DFT results

compound & space group & case & functional & result \\
\hline
Na$_2$GeTeO$_6$ & P$\bar{3}$1c, trigonal & at 300 K & r2SCAN & phonon thermal conductivity (κ$_{ph}$) 8.1 W/m·K; k$_L$ (no isotope scattering) 8.2 W/m·K; polycrystalline lattice thermal conductivity (100 nm grain size) 5.5 W/m·K; phonon thermal diffusivity D$_{ph}$ 3.1 mm²/s; volumetric heat capacity at constant volume 2.57 MJ/(m³ K); heat-capacity-weighted anharmonic phonon linewidth as a percentage of frequency 1.4 \\
full-Heusler Co$_2$VSi & - & - & r2SCAN & mean coefficient of linear thermal expansion at 100 K 3.8 ×10⁻⁶ K⁻¹; mean coefficient of linear thermal expansion at 200 K 7.3 ×10⁻⁶ K⁻¹; mean coefficient of linear thermal expansion at 300 K 8.4 ×10⁻⁶ K⁻¹; mean coefficient of linear thermal expansion at 400 K 8.9 ×10⁻⁶ K⁻¹; mean coefficient of linear thermal expansion at 500 K 9.2 ×10⁻⁶ K⁻¹; mean coefficient of linear thermal expansion at 700 K 9.4 ×10⁻⁶ K⁻¹ \\
Sn5O(PO4)6 & R-3 & - & r2SCAN & strongest IR peak position 947 cm^-1; maximum IR mode intensity 6168 km/mol; combined IR intensity of all vibrational modes 27243 km/mol; maximum polar-mode LO frequency ω$_{LO}$ 1245 cm^-1 \\
CoGeTeO$_6$ & P$\bar{3}$1c, trigonal & - & r2SCAN+U & average phonon frequency of the Co atoms 178 cm^-1; average phonon frequency of the Ge atoms 284 cm^-1; average phonon frequency of the Te atoms 262 cm^-1; average phonon frequency of the O atoms 500 cm^-1 \\